PaMn2Na3Te6 (space group C2/m) by r²SCAN+rVV10 => average QTAIM charge of Na 0.85 e, average QTAIM charge of Mn 1.04 e, average QTAIM charge of Pa 1.94 e, average QTAIM charge of Te -1.09 e
Cs2CN2 (space group Immm) by r²SCAN+rVV10 => average QTAIM charge of Cs 0.83 e, average QTAIM charge of C 1.54 e, average QTAIM charge of N -1.60 e
Au2NaFr2 (space group C2/c) by r²SCAN => average QTAIM charge of Fr 0.64 e, average QTAIM charge of Na 0.76 e, average QTAIM charge of Au -1.02 e
Al2Pd4Mg3 (space group P-3m1) by r²SCAN => average QTAIM charge of Mg 1.57 e, average QTAIM charge of Pd -1.83 e, average QTAIM charge of Al 1.31 e
K3CePm2Se6 (space group C2/m) by r²SCAN+rVV10 => average QTAIM charge of K 0.80 e, average QTAIM charge of Ce 1.81 e, average QTAIM charge of Pm 1.89 e, average QTAIM charge of Se -1.33 e
orthorhombic lanthanum yttriate (space group Pnma) by r²SCAN => average QTAIM charge of La 2.10 e, average QTAIM charge of Y 2.20 e, average QTAIM charge of O -1.43 e
ErHCl (space group R-3m) by r²SCAN+rVV10 => average QTAIM charge of Er 1.63 e, average QTAIM charge of H -0.87 e, average QTAIM charge of Cl -0.75 e
ordered W0.75Mo0.25 (space group R-3m) by r²SCAN => average QTAIM charge of W -0.05 e, average QTAIM charge of Mo 0.16 e